First-principles data

vacuum-separated Hf0.5Zr0.5O2 (001) slab containing 6 cation planes and constructed from the nonpolar orthorhombic structure (space group Pbcn), orientation given in the axes of a 5.0 × 5.7 × 5.2 Å cell, Hf planes alternating with Zr planes, 1 H2O per surface, in-plane cell area 28 Å²
functional: r²SCAN+rVV10
remark: not checked against measurements
surface stress along the cell's 4.95 Å edge (positive if tensile): 0.76 N/m
surface stress perpendicular to the cell's 4.95 Å edge (positive if tensile): -0.82 N/m
magnitude of the shear surface stress along the cell's 4.95 Å edge: 0.82 N/m